Calculated properties

Q: What does rev-vdW-DF2//r²SCAN+rVV10 give for the reaction OH* + PhSH → SPh* + H2O (PhSH = benzenethiol) on amorphous SiO2 with 4.1 OH per nm² (1.45 nm² cell) (remark: r2SCAN+rVV10 missed its lab check on barriers; one patch of a glass that a learned potential made; the slab has a lower form)?
A: The activation energy from the adsorbed state is 1.80 eV and the ETS relative to the separated reactants is 0.91 eV.

Task: estimate the ωB97M-V//PBE0-D3(BJ) result for the gas-phase reaction Sn(NEtMe)4 → Sn(NEtMe)3 + NEtMe (remark: not checked against measurements).
Answer: reaction enthalpy for bond cleavage at 298 K 245.4 kJ/mol, reaction free energy at 298 K and 1 bar 183 kJ/mol, reaction free energy at 500 K and 1 bar 140 kJ/mol and reaction free energy at 700 K and 1 bar 97 kJ/mol

Q: What does B2GP-PLYP-D3(BJ)//ωB97X-D3(BJ) give for the formation of the WF5⁺/NH2⁻ ion pair in electron collisions with free WF5(NH2) molecules (remark: not checked against measurements)?
A: The thermodynamic threshold (T = 0 K) is 11.78 eV.

Q: What does PBEsol (partly with r²SCAN force constants) + T-matrix and Boltzmann transport give for H on O's site in ZnInGaO4 (R3m) (ordered model, (1 Ga + 3 Zn)-coordinated O site, charge +1, no free-carrier scattering, 1e20 defects/cm³) (remark: the same calculation in r2SCAN missed its lab check on dopants that give free carriers; the defect's scattering is probably a little low; the real, disordered material conducts heat much less well)?
A: The mean inverse phonon lifetime at 0.5 THz from defect-induced force-constant changes alone is 0.012 ns⁻¹, the mean inverse phonon lifetime at 1 THz from defect-induced force-constant changes alone is 0.21 ns⁻¹, the mean inverse phonon lifetime at 1.5 THz from defect-induced force-constant changes alone is 1.6 ns⁻¹, the mean inverse phonon lifetime at 2 THz from defect-induced force-constant changes alone is 20 ns⁻¹, the mean inverse phonon lifetime at 3 THz from defect-induced force-constant changes alone is 71 ns⁻¹ and the mean inverse phonon lifetime at 4 THz from defect-induced force-constant changes alone is 50 ns⁻¹.

Q: What does ωB97X-D3(BJ) give for gaseous MoCl2Br3⁺ (singlet, cation of: tribromodichloromolybdenum) (remark: a ground state's spin is unsure)?
A: The θ_max(Br–Mo–Cl) is 149 ° and the angle subtended at Mo by two Cl atoms is 86 °.

Task: estimate the CCSD(T)//ωB97X-D3(BJ) result for the gas-phase ion-pair formation e⁻ + InMe2(iPr) → InMe2⁻ + iPr⁺ + e⁻ (remark: not checked against measurements).
Answer: thermodynamic threshold (T = 0 K) 8.45 eV

Task: estimate the r²SCAN on r²SCAN+rVV10 geometries result for an O atom (in C3H9HfO3; bonded to C and Hf; accepting an H bond from O; one of 3 alike) of the adsorbed product of the step O-H* + Hf(OMe)4 → O-Hf(OMe)3* + MeOH on hydroxyl-terminated α-Al2O3(0001) at a bridging OH coverage of 15.3 nm⁻² (coverage = 0.73/nm2) (remark: the product may have lower forms).
Answer: atoms-in-molecules (AIM) charge on O in the ground state -1.24 e, O Bader charge (core-hole state, incl. hole charge) -0.72 e, extra electrons in the adsorbate's Bader volumes with the core hole relative to the ground state (overestimate of charge transfer) 0.16 and initial-state O 1s CLS range over like atoms (max − min) 0.22 eV

Task: estimate the PBE0-D3(BJ)//ωB97X-D3(BJ) result for the gas-phase dissociative electron attachment e⁻ + AsS2 → AsS + S⁻ (remark: not checked against measurements).
Answer: thermodynamic threshold (T = 0 K) 0.69 eV

Q: What does HISS give for Ir_i in beta-Si3N4 (N↑ − N↓ equivalent to 1 μB at q = -2 and 0 μB at q = -3, higher-lying local minimum at q = -3) (remark: one charge is never the lowest (negative U); such values missed their lab check)?
A: The ΔE_rel at q = -2, initial geometry q = -3 is 0.72 eV, the mean number of phonons emitted (Huang–Rhys factor) on relaxing in charge state -2 from the charge -3 geometry is 9.9, the effective phonon energy ħΩ in charge state -2, along the -2/-3 configuration coordinate is 61 meV, the ΔE_rel at q = -3, initial geometry q = -2 is 0.82 eV, the mean number of phonons emitted (Huang–Rhys factor) on relaxing in charge state -3 from the charge -2 geometry is 10 and the effective phonon energy ħΩ in charge state -3, along the -2/-3 configuration coordinate is 69 meV.

Q: What does LAK + Boltzmann transport with a constant mean free path give for beta-V2H (C2/m) (at the r2SCAN equilibrium geometry, lattice constants ordered b < a < c) (remark: the same calculation in r2SCAN missed its lab check; the lattice has imaginary phonons at 295 K in one or more functionals)?
A: The Hall carrier concentration nH at 295 K (from the magnitude of the mean RH) is 4.10 ×10²² cm⁻³ and the Hall mobility per nm of mean free path at 295 K is 2.16 cm2/V·s.

Q: What does DD-r²SCAN give for Co on Si's site in diamond cubic Si (Fd-3m) (net spin 1 μB at charge 0 and 2 μB at charge -1) (remark: may be a broken-symmetry spin state; such values missed their lab check)?
A: The vertical transition energy for radiative electron capture, initial charge state 0 is 0.45 eV, the vertical photoionisation energy for electron release from charge state -1 is 0.69 eV, the vertical emission energy for recombination of a valence band hole with the defect in charge state -1 is 0.46 eV and the vertical valence-band-to-defect transition energy, initial charge 0 is 0.70 eV.

Q: What does r²SCAN on HSE06 geometries give for O_i in monoclinic Hf1 O4 Zr1 (Pc) (polar orthorhombic phase, Hf and Zr in alternate (001) planes, charge +1, spin 1/2, about C1 symmetry, nucleus: O with 1 O at 1.31 Å, 1 Hf at 2.14 Å and 1 Zr at 2.21 Å, part of the defect and with the most spin) (remark: this charge is never the stable one; in a test radical the isotropic part was over 25% off the all-electron value)?
A: The isotropic part of the ¹⁷O hyperfine tensor is -61.0 MHz and the anisotropic ¹⁷O hyperfine coupling constant b (A∥ = a + 2b) is -80.9 MHz.